Crystal  Symmetry  System  Method  Result  observed
Mn₂N  P3̄1m, #162  -  HSE06  density of states within about 0.2 eV of the Fermi level 0.094 states/eV per atom; spin polarisation near the Fermi level 66.73 %; largest spin moment on one atom 4.164 μB  Mn2N (ξ-Fe2N type, Pbcn): ordered moment = 1.4 μB (for Mn, 230 K, neutron diffraction)
LiAu2Al  Fm-3m  on the lattice of ZrAu2Al  r2SCAN  density of states within about 0.2 eV of the Fermi level 0.285 states/eV per atom; mean Fermi velocity 12.12 10⁵ m/s  -
PbSe₂Zn  Pmc2₁, #26  -  r2SCAN  electron effective mass 0.50 electron masses  -
LaO₆Sc₂Ti  R3, #146  -  r2SCAN  density 4.927 g/cm³; mean distance to the nearest neighbour 2.098 Å; lattice constant a 5.494 Å; lattice constant c 14.42 Å; mean distance from the La site to its 3 nearest neighbours 2.314 Å  -